crystal & theory & remark & result \\
\hline
trigonal SrSb$_2$O$_6$ (10-11) with a yellow TlI (010) overlayer & r²SCAN+rVV10 & - & work of separation 0.403 J/m²; shortest distance across 2.67 Å; interface dipole -0.501 eV \\
delafossite PtCoO$_2$ (01-12) with a face-centered cubic Ac (110) overlayer & r²SCAN+rVV10 & - & work of separation 2.66 J/m²; shortest distance across 2.36 Å; contact potential -2.27 eV \\
cubic AlSb (100) with a cubic antiperovskite Na$_3$OCl (100) overlayer, coincidence cell 2 & r²SCAN+rVV10 & - & work of separation 2.61 J/m²; shortest distance across 1.72 Å; interface dipole -1.44 eV \\
hexagonal Zr (0001) with an orthorhombic PtGe (101) overlayer & r²SCAN+rVV10 & - & work of separation 4.04 J/m²; shortest distance across 2.59 Å; contact potential 0.576 eV \\
hexagonal WC (11-20) with an orthorhombic FeAl$_6$ (001) overlayer, coincidence cell 2 & r²SCAN+rVV10 & - & work of separation 4.14 J/m²; shortest distance across 1.95 Å; contact potential -0.361 eV \\
orthorhombic FeSi$_2$ (110) with a trigonal Ag$_2$F (01-11) overlayer & r²SCAN+rVV10 & this method failed a lab check: work of separation & work of separation 2.07 J/m² \\
P-3m1 CaI2(0001) on Pnma SrCaSi(100) & r²SCAN+rVV10 & - & work of separation 0.223 J/m²; shortest distance across 3.37 Å; interface dipole 0.594 eV \\
hexagonal PtSb (10-10) with a tetragonal Sn (110) overlayer & r²SCAN+rVV10 & - & work of separation 1.19 J/m²; shortest distance across 2.75 Å; contact potential -0.0764 eV \\
rhombohedral InSe (0001) with an orthorhombic La$_3$TaO$_7$ (110) overlayer & r²SCAN+rVV10 & - & work of separation 0.362 J/m²; shortest distance across 3.33 Å; interface dipole -0.429 eV \\
rhombohedral Sb (01-15) with a full-Heusler Co$_2$MnAl (100) overlayer & r²SCAN+rVV10 & - & work of separation 2.20 J/m²; shortest distance across 2.42 Å; contact potential 0.200 eV \\
orthorhombic Ca$_3$SiO (001) with a hexagonal MoP (10-10) overlayer & r²SCAN+rVV10 & this method failed a lab check: work of separation & work of separation 1.56 J/m² \\
TiAl (101)/KBr (001) stack & r²SCAN+rVV10 & this method failed a lab check: a work of adhesion's change between two substrates & work of separation 0.480 J/m²; work of adhesion (at most twice the metal's surface energy) 0.482 J/m²; contact angle 140 degrees \\
orthorhombic RuSb$_2$ (110) with a double perovskite Ca$_3$WO$_6$ (010) overlayer & r²SCAN+rVV10 & - & work of separation 0.771 J/m²; shortest distance across 2.03 Å; interface dipole -0.612 eV \\
cubic AlSb (111)B with an orthorhombic MgB$_4$ (100) overlayer, coincidence cell 2 & r²SCAN+rVV10 & - & work of separation 1.21 J/m²; shortest distance across 2.11 Å \\
SnSe (100) [Pnma] with a cubic CdS (110) overlayer & r²SCAN+rVV10 & - & work of separation 0.341 J/m²; shortest distance across 2.86 Å; interface dipole 0.549 eV \\
D88 Ti$_5$Si$_3$ (10-10) with a cubic PtSn$_2$ (110) overlayer & r²SCAN+rVV10 & - & work of separation 2.85 J/m²; shortest distance across 2.34 Å; contact potential 0.726 eV \\